Simulation summary

1. GaIr₂Mn₂Ti₂Si [C222], ↑↑↓ spin order: BLYP (remark: doubtful: it includes the strain energy of another functional's geometry) ΔE vs. the calculation with initially parallel spins 7.751 meV per Mn atom
2. ordered GaP₀.₇₅As₀.₂₅ [I-42m]: HSE06 D_calc 4.434 g/cm3, ⟨dNN⟩ 2.374 Å, unit-cell parameter a 5.510 Å, lattice parameter c 11.02 Å, mean distance between the arsenic site and the 4 closest atoms 2.437 Å
3. ZnCaO₂ [Pmmn]: rigid-ion Morse (force field) atomic volume 11.4 Å³ per atom
4. SrN6 [P21/m], +1.5% uniaxial strain along [100], other dimensions held: HSE06+BSE ground-state direct-exciton binding energy 2.529 eV, reflectance R at λ = 589 nm 8.359 %, 589 nm refractive index 1.813
5. Al₁₂Mo [Im-3]: PBEsol+SOC DOS within ~0.4 eV of EF 0.341 states/eV per atom
6. NiPtCoSi₃ [Pmm2]: HSE06 (remark: doubtful: it includes the strain energy of another functional's geometry) formation energy -0.26 eV/atom
7. PbInSb [P6₃mc]: MACE-MPA-0 (machine-learned potential) lowest zone-center optical phonon frequency (negative if imaginary) 28.34 cm^-1
8. Mg6MnAs2 [P-62m]: TM total magnetic moment per atom 0.42 Bohr magnetons per atom
9. Fe₂TiB₄ [Immm]: GGA-PBEsol degree of spin polarisation around EF -58.62 %, largest on-site spin moment 1.381 Bohr magnetons
10. Ni₁₄PtFe [Amm2]: GGA-PBEsol (remark: without LO-TO splitting) highest Γ-point phonon frequency 316 cm^-1
11. CrMo₂W₂N₅ [P3m1], -1.5% uniaxial deformation along [0001]: r²SCAN DOS within ~0.2 eV of EF 0.641 states/eV per atom, ΔE vs. the undeformed cell 4.555 meV atom⁻¹, uniaxial stress σ (positive in tension) -9.524 GPa
12. WMn₃O₆ [R-3], -1% uniaxial deformation along [11-20]: GGA-PBEsol (remark: not the ground state) total magnetic moment per atom 1.50 Bohr magnetons per atom